DFT results

## an isolated pair of neutral Fe and In atoms, lowest electronic state found, relative to the separate atoms
scalar-relativistic Hartree-Fock results
remark: not checked against measurements
interaction energy at a separation of 1.3 Å: 47.71 eV
interaction energy at a separation of 1.4 Å: 32.26 eV
interaction energy at a separation of 1.5 Å: 22.08 eV
interaction energy at a separation of 1.6 Å: 15.22 eV
interaction energy at a separation of 1.8 Å: 7.335 eV
interaction energy at a separation of 2 Å: 3.597 eV

## isolated neutral Se–Cs diatomic system, state: lowest found, energy reference: free atoms
scalar-relativistic MP2 results
remark: not checked against measurements
interaction energy at a separation of 2.2 Å: 0.664 eV
interaction energy at a separation of 2.4 Å: -1.056 eV
interaction energy at a separation of 2.6 Å: -1.904 eV